First-principles data

Q: What does r2SCAN ΔSCF on r2SCAN+rVV10 geometries give for a surface Zr atom (bonded to 6 O, and to F of the adsorbate; 0.9 Å below the adsorbate-free surface's top heavy atom; one of 3 alike) beside reacted WF6 (split into F5W (on O and Zr) and F (on Zr)) on bare m-ZrO2(-111) surface (θ = 0.75 nm⁻²) (remark: its lab check passed, but had no case like this; its calibration, in a metal, may not carry over; other products may be lower; less sure for a transition metal in a compound)?
A: The Zr 3d5/2 core ionization energy (relative to the vacuum level of the surface with no adsorbate, calibrated using one experimental peak) is 187.00 eV.

Task: estimate the scalar-relativistic CCSD(T) result for a neutral Mg atom interacting with a neutral Cl atom in vacuum (lowest-energy electronic solution found, head-on encounter, energy as E_CM) (remark: not checked against measurements).
Answer: r_min at 1000 eV 0.3995 Å and r_min at 3000 eV 0.2417 Å

Task: estimate the optB88-vdW on rev-vdW-DF2 geometries result for an ordered monolayer of the carboxylic acid C5H10O2 (R-COOH → RCOO* + H*, R = butyl, H* on a surface anion) on clean (-111) surface of monoclinic HfO2 (remark: not checked against measurements; a small difference, which magnifies errors).
Answer: grafting energy per additional molecule between grafting densities of 2.29 and 4.58 nm⁻² (negative = favourable) -1.9 eV

Q: What does r2SCAN give for an O atom (bonded to 3 In and 1 Zn; 2.95 Å from the defect) at an O vacancy holding one H (charge +1; as H on metal; the missing O was bonded to 2 In and 1 Zn; nearest metals In at 1.9 Å, In at 2.2 Å, Zn at 3.0 Å, Ga at 3.2 Å and In at 3.7 Å) in amorphous 3:1:1 indium-gallium-zinc oxide (remark: such values missed their lab check; a learned potential made the glass; includes a lasting rearrangement of the glass)?
A: The ¹⁷O quadrupole coupling C_Q (eQV_zz/h) is 1.23 MHz and the asymmetry parameter η of the electric field gradient tensor is 0.83.

Q: What does ωB97M-V//ωB97X-D3(BJ) give for gaseous MoF(OH) (name: fluoro(hydroxo)molybdenum)?
A: The multiplicity of the most stable spin state is 5.

Task: estimate the r2SCAN+rVV10//rev-vdW-DF2 result for SiH4* + Br* → SiH3* + HBr* on Si-terminated Mo3Si(110) (remark: not checked against measurements).
Answer: reaction energy with each species adsorbed separately 1.09 eV

Q: What does B2GP-PLYP-D3(BJ)//ωB97X-D3(BJ) give for the dissociative attachment process e + PCl2(SH) → Cl + PCl(SH)⁻ in the gas phase (remark: not checked against measurements)?
A: The thermodynamic threshold (T = 0 K) is 1.48 eV.

Q: What does r2SCAN give for an In atom (neighbours O at 2.07, 2.10, 2.15 and 2.25 Å; nearest metal Zn at 2.95 Å; 1.9 Å from the defect) with the most spin in its sphere at an O vacancy (charge +1; the missing O was bonded to 2 In, 1 Ga and 1 Zn; nearest metals In at 1.9 Å, Zn at 2.2 Å, Ga at 2.3 Å, In at 2.8 Å and Zn at 3.7 Å) in amorphous 2:1:3 indium-gallium-zinc oxide (remark: not checked against measurements; a learned potential made the glass; this method's Ga and In couplings were 30 to 70% too small in two measured radicals; the isotropic part lacks core polarization; this form is never the stable one in HSE06)?
A: The A_iso(¹¹⁵In) is 2580 MHz, the ¹¹⁵In hyperfine coupling tensor principal component (smallest in magnitude) is 2497 MHz, the second-strongest principal hyperfine coupling to the indium-115 nucleus is 2500 MHz and the principal ¹¹⁵In hyperfine coupling constant of greatest magnitude is 2744 MHz.

Task: estimate the RPBE + transition-state theory with r2SCAN vibrations result for complex of one Zr atom on an Si site and one Si vacancy in tetragonal Zr2Si (dizirconium silicide) (space group I4/mcm, no. 140) (remark: the same calculation in r2SCAN missed its lab check on diffusion in compounds; a lower path may exist).
Answer: log10 D_defect (cm²/s) at 300 °C, in-plane (⊥ c) -43.0

Q: What does PBE0-D3(BJ)//ωB97X-D3(BJ) give for the gas-phase ion-pair formation e⁻ + SbPhCl2 → SbCl2⁻ + Ph⁺ + e⁻ (remark: not checked against measurements; a ground state's spin is unsure)?
A: The thermodynamic threshold (T = 0 K) is 9.31 eV.

Task: estimate the ωB97X-D3(BJ) result for gaseous SiBrI2⁻ (singlet, anion of: bromodiiodosilyl radical).
Answer: Hirshfeld charge of the silicon atom -0.06 e, Hirshfeld charge of the bromine atom -0.30 e and q_Hirshfeld per I atom -0.32 e

Q: What does r2SCAN + spin-orbit coupling give for Nb3Ir (space group Pm-3n) (r2SCAN structure)?
A: The mean Fermi velocity v_F is 4.49 ×10⁵ m/s.